Calculated properties

Formula, Space group, Case, Functional, Remark, Result
L10 NiMn, "P4/mmm, tetragonal", -, HSE, -, DOS within ~0.4 eV of E_F 0.136 states/eV per atom; spin polarization ratio near the Fermi energy 92.75 %; largest local magnetic moment (spin contribution) 3.989 μ_B
TiIrGa5, "P4/mmm, tetragonal", "mercury atom occupying a gallium lattice site (Hg_{Ga}) (11-fold site), 1 out of 20", r²SCAN+SOC, "doubtful: the cells may differ in a second way, such as a distortion that only some of them made, so their differences needn't come from the stated change", DOS within ~0.4 eV of E_F 0.361 states/eV per atom
V2Te3, -, "Bi substituting for Te (site 1 of 3) in a sheet, 16.7% Bi", WC, -, DOS within ~0.4 eV of E_F 0.654 states/eV per atom
BaMg2Au2, "I4/mmm, tetragonal", "nickel atom occupying a gold lattice site (Ni_{Au}), 1 out of 10", GGA-PBEsol, -, DOS within ~0.4 eV of E_F 0.520 states/eV per atom
Nb2Pt3, C2/m, "Au substituting for Pt (next to 8 Nb and 4 Pt), 1 in 21", HSE, -, DOS within ~0.4 eV of E_F 0.466 states/eV per atom
6R-tantalum diselenide, -, "calcium atom occupying a tantalum lattice site (Ca_{Ta}) (site 2 of 2), 1 out of 8", rVV10, -, DOS within ~0.4 eV of E_F 0.495 states/eV per atom
La2RhNi3Si4, "P-4m2, tetragonal", "neutral interstitial oxygen atom (O_{i}), 30-atom supercell", GAM, -, DOS within ~0.4 eV of E_F 0.576 states/eV per atom
Pt4S2Se5Te, "P3m1, trigonal", -, HSE12, -, DOS within ~0.4 eV of E_F 0.166 states/eV per atom
Pt4Pd3Al, "C2/m, monoclinic", "thallium atom occupying an aluminum lattice site (Tl_{Al}), 1 out of 4", r²SCAN, -, DOS within ~0.4 eV of E_F 0.958 states/eV per atom
Ba4SrAu5, P4/mmm, "Cd substituting for Au (site 1 of 3), 20% Cd", rev-vdW-DF2, -, DOS within ~0.4 eV of E_F 0.736 states/eV per atom
La3Rh2In3, P-1, "neutral Rh vacancy, 32-atom cell", r²SCAN+SOC, -, DOS within ~0.4 eV of E_F 0.574 states/eV per atom
Nb5Ir4Rh, "P4/mmm, tetragonal", "platinum atom occupying a rhodium lattice site (Pt_{Rh}), 1 out of 4", r²SCAN, -, DOS within ~0.4 eV of E_F 0.770 states/eV per atom
Sr5As3, "P6_3/mcm, hexagonal", "zirconium atom occupying a strontium lattice site (Zr_{Sr}) (14-fold site), 1 out of 30", HISS, -, DOS within ~0.4 eV of E_F 0.234 states/eV per atom
fluorite protactinium dioxide, -, "niobium atom occupying a protactinium lattice site (Nb_{Pa}), 1 out of 8", HSE, -, DOS within ~0.4 eV of E_F 0.415 states/eV per atom
Fe8Ga, I4/mmm, -, r²SCAN, -, DOS within ~0.4 eV of E_F 0.641 states/eV per atom; spin polarization ratio near the Fermi energy -45.93 %; largest local magnetic moment (spin contribution) 2.755 μ_B
Ni3O4, "I4_1/amd, tetragonal", "nitrogen atom occupying an oxygen lattice site (N_{O}), 1 out of 16", r²SCAN, "doubtful: the cells may be in different spin or electronic states, so their differences needn't come from the stated change", DOS within ~0.4 eV of E_F 0.276 states/eV per atom; spin polarization ratio near the Fermi energy 37.59 %; total magnetic moment per cell 14.94 μ_B; largest local magnetic moment (spin contribution) 1.655 μ_B